Simulation summary

Formula & Symmetry & System & Theory & Result \\
\hline
NaLaRuH6 & F-43m & - & LAK & electron effective mass m* 0.80 m₀ \\
ordered WSe0.75S0.25Te & Pm & - & r2SCAN+rVV10 & theoretical density 9.168 g/cc; mean nearest-neighbor separation 2.569 Å; cell length a 5.890 Å; unit-cell edge length b 3.401 Å; lattice constant c 13.84 Å; angle β between the conventional lattice vectors a and c 98.17 ° \\
MgZn5Te6 & Pmm2 & - & PBEsol & transverse sound velocity vt of the polycrystalline aggregate 1.978 km/s; Debye temperature (elastic) 214.9 K \\
RbLiHgTe2 & I-4m2 & - & r²SCAN & electron effective mass m* 0.14 m₀ \\
Cr2InB2 & Cmmm & uniaxial strain ∥ [010]: +4.5% & SevenNet-l3i5 (machine-learned potential) & elastic strain energy 7.456 meV per atom; σ (uniaxial, tension positive) 4.754 GPa \\
Ba8CuAu3 & C2/m & - & PBEsol & density of states within about 0.4 eV of the Fermi energy 0.902 states/eV per atom; max. Γ phonon freq. (computed cell) 102.7 cm⁻¹; mixing energy relative to Ba2Cu and Ba2Au in the I4/mmm structure 0.301 meV per atom \\
Na2ScCl5 & P4/mmm & - & r²SCAN & frequency of the lowest Γ-point optical mode (negative values denote imaginary frequencies) -103.8 cm⁻¹; mean high-frequency relative permittivity 2.539; static refractive index n(0) averaged over directions 1.593; signed birefringence (nε − nω) 0.024 \\
ordered Sr0.25Ca0.75Te0.5S0.5 & Cmmm & -1.5% (001) biaxial strain & mBJ & computed Eg (direct) 2.411 eV \\